Calculated properties

With r²SCAN, we obtain for an N dangling bond (backed by three Ga) near the interface of HfO2 on GaN(0001) (1.2 Å into the GaN from interface 2, the N face, (000-1), of GaN against HfO2, total charge 0, reaction: N• + H2 → N-H + H) (remark: one path at one site in one model; the released atom ends up bonded, not free; the products have a lower arrangement; not checked against measurements) an energy of the final state relative to the neutral dangling bond alone and H2 in the gas of -1.11 eV.